DFT results

tetragonal SrNiBN in P4/nmm, #129 / r²SCAN / surface energy of the most stable facet and termination: 0.53 J m⁻² / work function of the most stable termination of the lowest-energy surface: 1.57 eV
monoclinic CuNb<sub>2</sub>O<sub>6</sub> in P2<sub>1</sub>/c, #14, neutral O vacancy, O-rich / r²SCAN / defect formation energy: 3.67 eV
smithsonite (ZnCO<sub>3</sub>) / r²SCAN / D<sub>calc</sub>: 4.46 g/cm³ / E<sub>hull</sub> (compound itself excluded from the hull): -100 meV atom⁻¹ / cohesive energy: 5.10 eV/atom; vs lab value: density = 4.43 g/cm³ (smithsonite, X-ray density)
tetragonal BaRh<sub>2</sub>Sb<sub>2</sub> in P4/nmm, #129 / r2SCAN+rVV10 (remark: the magnetic order is undecided) / maximum local moment m<sub>max</sub>: 0.36 Bohr magnetons / magnetic polarization J: 0.04 T / modulus of the electron spin polarization P(E<sub>F</sub>): 0.00 % / FM stabilisation energy against the most favourable competing order: 1 meV per magnetic atom
monoclinic Cd<sub>2</sub>Sn<sub>2</sub>Sb<sub>3</sub>P in C2, #5 / r2SCAN+rVV10 / cell volume per atom: 31.8 Å³ per atom
rhombohedral Ba<sub>6</sub>Sb<sub>2</sub>Te<sub>3</sub> in R-3c, #167 / r2SCAN+rVV10 / cell volume per atom: 42.9 Å³ per atom
tetragonal KY<sub>2</sub>AuO<sub>5</sub> in P4/mbm, #127 / r²SCAN / D<sub>calc</sub>: 6.55 g/cm³ / E<sub>hull</sub> (compound itself excluded from the hull): 53 meV atom⁻¹ / cohesive energy: 5.45 eV/atom
trigonal Nb<sub>9</sub>Ga<sub>4</sub>C<sub>6</sub> in P-31m, #162 / r²SCAN / D<sub>calc</sub>: 6.56 g/cm³ / E<sub>hull</sub> (compound itself excluded from the hull): 223 meV atom⁻¹ / cohesive energy: 6.44 eV/atom / density of states at the Fermi level: 0.60 per eV per atom